Compound & Symmetry & Method & Remark & top zone-centre optical mode [cm-1] \\
\hline
Bi$_4$MnSe$_7$ & C2/m, no. 12 & r²SCAN+rVV10 & has imaginary modes; without LO-TO splitting & 223 \\
potassium strontium vanadate & Pnma, no. 62 & r2SCAN & has imaginary modes; without LO-TO splitting & 906 \\
K$_4$(CO$_3$)$_2$·3H$_2$O & C2/c, no. 15 & r²SCAN+rVV10 & without LO-TO splitting & 3353 \\
Ca3Ti2O7 & I4/mmm & r2SCAN & has imaginary modes; without LO-TO splitting & 757 \\
Gd$_3$MgAlS$_7$ & P6$_3$, no. 173 & r2SCAN & without LO-TO splitting & 476 \\
silver(II) fluoride & Cmce, no. 64 & r2SCAN & has imaginary modes; without LO-TO splitting & 454 \\
sodium tetrachlorocobaltate & Pnma, no. 62 & r²SCAN+U & without LO-TO splitting & 320 \\
YAlSe$_3$ & Ama2, no. 40 & r²SCAN+rVV10 & without LO-TO splitting & 399 \\
SrThP2S8 & P42/mbc & r²SCAN+rVV10 & without LO-TO splitting & 618 \\
vanadium arsenide & Cmcm, no. 63 & r2SCAN & without LO-TO splitting & 327 \\
FeSbF$_4$ & C2/m, no. 12 & r²SCAN+U & has imaginary modes; without LO-TO splitting & 504 \\
Heusler Ni$_2$VGa & - & r2SCAN & without LO-TO splitting & 227 \\